First-principles data

EAM (force field) run on 4H-Ag (space group P63/mmc), +1.5% uniaxial strain along [1-100] (remark: without LO-TO splitting) finished: highest zone-center phonon = 166 cm⁻¹